Computed values

t-phase Hf₀.₅Zr₀.₅O₂ (P42/nmc) with 6.25% Er (cation-site basis) and 1.56% compensating O vacancies (O-site basis) (εxx = εyy = 0% referred to the polar phase's (001) plane, this phase's own lowest-energy orientation, one SQS realization, Hf₁₅Zr₁₅Er₂O₆₃) was studied in r²SCAN+rVV10 (remark: the tetragonal cell is distorted, and is tetragonal only on average), where its mean bond length around O equals 2.145 Å.